crystal  space group  system  method  remark  energy of formation [eV]
monoclinic CdSn₃O₄  No. 11  neutral O vacancy defect (site 4 of 4), 32-atom cell, from the pure elements  DFT-HSE06  doubtful: it includes the strain energy of another functional's geometry  3.8
In6P3AsSb2  Pm  neutral P vacancy (site 3 of 3), 24-atom cell, from the pure elements  DFT-PBEsol  -  1.9
orthorhombic Rb₂PdF₂Cl₂  No. 25  neutral interstitial Cl, 28-atom cell, from the pure elements  optPBE-vdW  doubtful: it includes the strain energy of another functional's geometry  0.4
monoclinic Hf₃Ta₂C₅  No. 12  neutral C vacancy defect (site 2 of 3), 30-atom cell, from the pure elements  DFT-HSE06  doubtful: it includes the strain energy of another functional's geometry  0.8